Computed values

compound	case	functional	smallest Pd-Mo spacing around the Pd solute [Å]	net atomic charge of the Pd solute (Bader) [e]	palladium solute atomic volume from Voronoi analysis [Å3]
Pd at the Σ19 (116)[1-10] symmetric tilt grain boundary in bcc Mo	most stable site, one solute atom per 0.61 nm²	DFT-r2SCAN	2.45	-0.92	16.2